Simulation summary

[r2SCAN meta-GGA] W2GeSi3 (Cm): V/N = 14 Å³/atom